At the HSE06 on r2SCAN geometries level, a PKA on the O sublattice of Al2O3 (corundum, CN = 4 (Al), 190 atoms, 0 K, one run with E_PKA = 46.9 eV, direction [0.96 -1 0.04 0.74], 29° off a PKA-to-ligand vector, impact parameter b = 0.8 Å to O 2.6 Å ahead) (remark: not checked against measurements) shows a trajectory maximum of E_pot − E_pot(perfect crystal) of 34.38 eV.

At the RPBE//r2SCAN+rVV10 level, the etch step CH3Cl(g) → CH3 (on 1 N) + Cl (on 1 Si), with the surface's N-Si parted (CH3Cl breaking its C-Cl bond) on bare β-Si3N4(10-10) (1.32 nm² cell) (remark: not checked against measurements) shows a binding energy of the reactant to the surface (negative if bound) of -0.55 eV and an energy of reaction (infinitely separated reactants to product) of -3.34 eV.